Computed values

[r²SCAN+rVV10 on rev-vdW-DF2 geometries] clean Ni(111), ordered monolayer of the carboxylic acid C11H5F17O2 (R-COOH → RCOO* + ½ H2, R = 1H,1H,2H,2H-perfluorodecyl), coverage 2.4 molecules nm⁻², 1 per surface cell (remark: not checked against measurements; uncertain by about 0.2 μB): change in the ferromagnetic slab's spin moment on coating = -0.3 μB per molecule
[rev-vdW-DF2] bare Co(0001), ordered monolayer of the thiol C18H38S (R-SH → RS* + ½ H2, R = octadecyl), 5.44 molecules per nm², 2 per cell (remark: not checked against measurements; uncertain by about 0.2 μB): change in the ferromagnetic slab's spin moment on coating = -0.5 μB per molecule